First-principles data

MACE-MPA-0 (machine-learned potential) run on tetragonal Mg2SiGeAs4 (I-4) (remark: without LO-TO splitting) finished: top zone-centre optical mode = 359 cm^-1
HSE run on RuPt (Pm-3m), on the lattice of RuAl (remark: without LO-TO splitting) finished: top zone-centre optical mode = 225 cm^-1
HSE run on trigonal Hg2Zn4S3Se3 (P3m1), ε_[0001] = -2%, uniaxial (remark: without LO-TO splitting) finished: top zone-centre optical mode = 334 cm^-1
HSE run on tetragonal Ti2Ag (I4/mmm), ε_[100] = +2%, uniaxial (remark: without LO-TO splitting) finished: top zone-centre optical mode = 311 cm^-1